Calculated properties

Q: What does LDA give for CdSb2 (Pa-3) (remark: doubtful: it includes the strain energy of another functional's geometry)?
A: The energy relative to the I4122 structure is 116.5 meV/atom.